When the reaction Cl* + H* → HCl(g) (recombinative desorption) at the two atoms of one dimer (Si-Cl and Si-H) on otherwise adsorbate-free Si(001)-2×1 at −1.5% in-plane strain (2.29 nm² cell) is calculated with HSE06-D3(BJ)//r2SCAN+rVV10 (remark: r2SCAN+rVV10 missed its lab check on barriers; no saddle was found), the activation barrier is 2.82 eV.

We ran ωB97M-V//r2SCAN+rVV10 on the reaction N-H* + SiMe3(NMe2) → N-SiMe3* + HNMe2 (first ligand exchange) on (0001) surface of β-Si3N4 covered by 6.0 NH2 and 6.0 NH per nm² (1.50 nm² cell) (remark: r2SCAN+rVV10 missed its lab check on barriers) and found that its activation barrier (from the adsorbed state) is 1.65 eV, its transition-state energy (relative to the separated reactants) is 1.10 eV, its reverse barrier (from the adsorbed products) is 1.85 eV and its overall barrier (largest rise from any state to a later one, desorption included) is 1.65 eV.

We ran ωB97M-V//r2SCAN+rVV10 on the etch step *Hf + *OH + HBr(g) → *Hf-Br + H2O(g) (HBr turning OH into H2O; once the site has reacted with 1 HBr) on adsorbate-free amorphous HfO2 (1.19 nm² cell) (remark: not checked against measurements; one patch of a glass that a learned potential made; the barrier may be largely the molecule's release from another site) and found that its activation barrier (from the adsorbed state) is 1.61 eV, its transition-state energy (relative to the separated reactants) is 0.93 eV and its reverse barrier (from the adsorbed products) is 0.86 eV.

We ran ωB97M-V//r2SCAN+rVV10 on the reaction SiH3* + H* → SiH2* + H2(g) (elimination from an adsorbed fragment; the group's H leaves with the other site's H, and its Si atom bonds to that site) at an atom of a step's edge and the lower terrace's nearest (C-SiH3 and Si-H) on 4H-SiC(0001) with single-bilayer steps and hydrogen passivation everywhere but the reaction site (2.62 nm² cell) (remark: not checked against measurements; a lower path may exist) and found that its activation barrier (from the start of the path) is 3.23 eV and its reverse barrier (from the adsorbed products) is 2.39 eV.

We ran rev-vdW-DF2//r2SCAN+rVV10 on the reaction O-H* + Hf(MeCp)2Me2 → O-Hf(MeCp)Me2* + MeCpH (Hf(MeCp)2Me2 = dimethylbis(methylcyclopentadienyl)hafnium) on hydroxylated monoclinic ZrO2 (-111) surface with a bridging OH density of 4.5 nm⁻² (1.33 nm² cell) (remark: r2SCAN+rVV10 missed its lab check on barriers; a lower path may exist) and found that its activation barrier (from the adsorbed state) is 1.20 eV and its transition-state energy (relative to the separated reactants) is 0.28 eV.

We ran HSE06-D3(BJ)//r2SCAN+rVV10 on the reaction SiH4(g) → SiH3* + H* (dissociative adsorption) at the two atoms of one dimer (bare Si and bare Si) on clean Si(001)-2×1 with a single Ga atom at the nearest non-bonded equivalent surface site (2.36 nm² cell) (remark: r2SCAN+rVV10 missed its lab check on barriers) and found that its activation barrier (from the adsorbed state) is 0.38 eV, its transition-state energy (relative to the separated reactants) is -0.19 eV, its reverse barrier is 2.17 eV and its overall barrier (largest rise from any state to a later one) is 0.38 eV.

We ran RPBE//r2SCAN+rVV10 on the reaction O-WF5* + AlHMe2 → O-WHF4* + AlMe2F (ligand swap with a co-reactant; following O-H* + WF6 → O-WF5* + HF; the grafted W is bonded to one O of the surface) on silanol-terminated SiO2(101) in the α-cristobalite structure, αOH = 4.9 OH/nm² (single silanols only) (1.63 nm² cell) (remark: not checked against measurements) and found that its activation barrier (from the adsorbed state) is 0.82 eV, its transition-state energy (relative to the separated reactants) is 0.31 eV, its reverse barrier (from the adsorbed products) is 1.03 eV and its overall barrier (largest rise from any state to a later one, desorption included) is 0.82 eV.

We ran ωB97M-V//r2SCAN+rVV10 on the reaction C2H5O* + H* → EtOH at a full inhibitor layer of ethanol (bound by EtOH + OH* → C2H5O* + H2O; 3.4 per nm²) on amorphous WO3 with 4.1 OH/nm² (model of the native oxide on W) (1.46 nm² cell) (remark: r2SCAN+rVV10 missed its lab check on layers' densities and losses; may be too low, as electrons probably enter the slab's coarsely sampled conduction band; one patch of a glass that a learned potential made) and found that its activation barrier is 0.37 eV, its reaction energy (to the adsorbed products) is 0.27 eV, its reaction energy (to the separated products) is 2.20 eV and its desorption energy of the gaseous product is 1.93 eV.

We ran HSE06-D3(BJ)//r2SCAN+rVV10 on the reaction BCl3(g) + H* → BCl2* + HCl(g) (exchange with a surface group; the two bonds swap partners) at a surface Ge atom on H-passivated Ge(110) (1.36 nm² cell) (remark: not checked against measurements) and found that its activation barrier (from the adsorbed state) is 1.70 eV, its transition-state energy (relative to the separated reactants) is 1.33 eV, its reverse barrier (from the adsorbed products) is 0.91 eV and its overall barrier (largest rise from any state to a later one, desorption included) is 1.70 eV.

We ran HSE06-D3(BJ)//r2SCAN+rVV10 on the reaction SiH4(g) → SiH3* + H* (dissociative adsorption; SiH3 goes to the Si atom and H to the Ge atom) at the two atoms of one dimer (bare Si and bare Ge) on clean Si0.5Ge0.5(001)-2×1, strained to the lattice of Si (−2.0%) (2.36 nm² cell) (remark: r2SCAN+rVV10 missed its lab check on barriers; one random arrangement of the alloy) and found that its activation barrier (from the adsorbed state) is 0.57 eV, its transition-state energy (relative to the separated reactants) is 0.10 eV, its reverse barrier is 2.05 eV and its overall barrier (largest rise from any state to a later one) is 0.57 eV.

We ran RPBE//r2SCAN+rVV10 on the reaction HfCp(NMe2)3 → Hf(C5H5)(NMe2)2* + NMe2* (HfCp(NMe2)3 = (cyclopentadienyl)tris(dimethylamido)hafnium) on clean Cu(111) (0.88 nm² cell) (remark: r2SCAN+rVV10 missed its lab check on barriers; crowded by its periodic images) and found that its activation barrier (from the adsorbed state) is 0.64 eV and its transition-state energy (relative to the separated reactants) is 2.83 eV.

We ran optB88-vdW//r2SCAN+rVV10 on the reaction Hf(NMe2)4 → C8H23HfN4* + H* (by C-H scission; Hf(NMe2)4 = tetrakis(dimethylamido)hafnium) at a full inhibitor layer of CF3COOH (bound by CF3COOH → C2O2F3* + ½ H2; 6.3 per nm²), less one molecule per cell, on clean Ru(0001) (1.57 nm² cell) (remark: not checked against measurements; the adsorbed precursor is ionized, so this holds only at about one per cell) and found that its activation barrier (from the adsorbed state) is 1.25 eV.

When the reaction Si2H6(g) + H* → SiH3* + SiH4(g) (exchange with a surface group; the molecule's Si atom gives one of its own H atoms to the leaving group, and takes the surface's) at a surface Si atom on H-covered Si0.75Ge0.25(001)-2×1, strained to the lattice of Si (−1.0%) (2.36 nm² cell) is calculated with r2SCAN+rVV10 (remark: not checked against measurements; one random arrangement of the alloy), the activation barrier (from the adsorbed state) is 1.87 eV, the transition-state energy (relative to the separated reactants) is 1.52 eV, the reverse barrier (from the adsorbed products) is 1.96 eV and the overall barrier (largest rise from any state to a later one, desorption included) is 1.87 eV.

We ran rev-vdW-DF2//r2SCAN+rVV10 on the ligand transfer F* + SiHCl(CH3)2 → Cl* + SiHF(CH3)2, which hands Cl to a top In atom (originally bonded to 3 O and 3 F) on fluorine-terminated bixbyite-type In2O3(111) with a F surface density of 3.4 nm⁻² (1.78 nm² cell) (remark: r2SCAN+rVV10 missed its lab check on barriers) and found that its activation barrier (from the adsorbed state) is 0.80 eV, its transition-state energy (relative to the separated reactants) is 0.43 eV, its reverse barrier (from the adsorbed products) is 1.60 eV and its overall barrier (largest rise from any state to a later one, desorption included) is 0.80 eV.

When the reaction BuSH → SBu* + H* (by S-H scission, with the H going to the surface's O; BuSH = butanethiol) on (2×1) oxygen-covered W(110) surface (½ ML in threefold sites) (1.13 nm² cell) is calculated with optB88-vdW//r2SCAN+rVV10 (remark: r2SCAN+rVV10 missed its lab check on barriers), the activation barrier (from the adsorbed state) is 0.47 eV and the transition-state energy (relative to the separated reactants) is -0.87 eV.

We ran r2SCAN+rVV10 on the reaction O-H* + SiMe3(NMe2) → O-SiMe3* + HNMe2 (first ligand exchange) on a-Al2O3 with 7.2 OH/nm² (1.11 nm² cell) (remark: this method missed its lab check on barriers; one patch of a glass that a learned potential made; the barrier may be largely the molecule's release from another site; the saddle may be that of another motion) and found that its activation barrier (from the adsorbed state) is 0.77 eV, its transition-state energy (relative to the separated reactants) is -0.39 eV, its reverse barrier (from the adsorbed products) is 1.30 eV and its overall barrier (largest rise from any state to a later one, desorption included) is 0.77 eV.

When the etch step *AlF + *N + HF(g) + H2O(g) → *AlF-F + *N-H + H2O(g) (HF splitting its H-F bond over AlF and N, with H2O as the proton's relay) on AlN(0001), with three F for every four top Al atoms (at a site with one N that starts bonded to Al at 1.91, Al at 1.93, Al at 1.94 and Al at 1.95 Å, 1.00 nm² cell) is calculated with r2SCAN+rVV10 (remark: not checked against measurements; a higher saddle may lie on the way; a lower path may exist; other bonds change too; the polar slab has an unscreened field; the saddle covers only a later part of the step), the activation barrier (from the adsorbed state) is 2.65 eV and the transition-state energy (relative to the separated reactants) is -1.34 eV.